LiCaCrF6 (P-31c), ion: Ca, by: vacancy by the learned potential PET-OMat (on structures that it relaxed and DFT didn't) => Ca vacancy migration barrier from a machine-learned potential 1.46 eV, MLIP migration energy for three-dimensional vacancy-mediated Ca diffusion 1.82 eV